Simulation summary

| compound | case | functional | result |
|---|---|---|---|
| monoclinic HfO₂ | indium–niobium defect pair (In_Hf–Nb_Hf), charge +1, spin 1/2, about C1 symmetry, nucleus: O with 3 Hf at 2.04 to 2.15 Å, 2.73 Å from the atom with the most spin | DD-PBE0 on HSE06 geometries | isotropic hyperfine parameter a for ¹⁷O -9.48 MHz; axial component of the ¹⁷O hyperfine tensor, (A∥ − A_iso)/2 -10.9 MHz; quadrupolar coupling constant χ of oxygen-17 -1.42 MHz; ∫(ρ↑ − ρ↓) dV over the atom's Voronoi cell 0.063 electrons |
| sapphire (Al₂O₃) | carbon–fluorine defect pair (C_Al–F_O), charge +3, spin 1/2, about C1 symmetry, nucleus: O with 3 Al at 1.80 to 1.85 Å, 2.65 Å from the atom with the most spin | HSE06 | isotropic hyperfine parameter a for ¹⁷O -6.30 MHz; axial component of the ¹⁷O hyperfine tensor, (A∥ − A_iso)/2 -5.11 MHz; quadrupolar coupling constant χ of oxygen-17 3.81 MHz; η_EFG 0.34; ∫(ρ↑ − ρ↓) dV over the atom's Voronoi cell 0.027 electrons; s contribution to the site's PAW-sphere spin magnetisation 0.001 electrons |